InGaZnO4 (IGZO) (P2/m, no. 10), P_O center, Ga and Zn ordered in rows, charge +2, spin 1/2, on the O site with 2 Ga and 2 Zn at a mean 2.03 Å, about C1 symmetry, nucleus: In with 6 O at 2.06 to 2.38 Å, 3.06 Å from the atom with the most spin
functional: DD-PBE0 on HSE06 geometries
remark: this charge is never the stable one; the isotropic part lacks core polarization
A_iso(¹¹⁵In): 78.4 MHz
¹¹⁵In anisotropic HF coupling A_aniso (A∥ = A_iso + 2A_aniso): 5.72 MHz

cubic indium oxide, Fe_In center, charge +2, spin 3/2, on the In site with 6 O at a mean 2.18 Å, about S6 symmetry, nucleus: In with 6 O at 2.13 to 2.23 Å, 6.35 Å from the atom with the most spin, mean of 6 alike
functional: r²SCAN on HSE06 geometries
remark: the isotropic part lacks core polarization
A_iso(¹¹⁵In): 0.34 MHz
¹¹⁵In anisotropic HF coupling A_aniso (A∥ = A_iso + 2A_aniso): 0.07 MHz